We ran MACE-MPA-0+D3(BJ) (machine-learned potential) on CdMgO4Zn2 [#38] ((001) in-plane biaxial strain of -1.2%) and found that its volume per atom is 14 Å³/atom.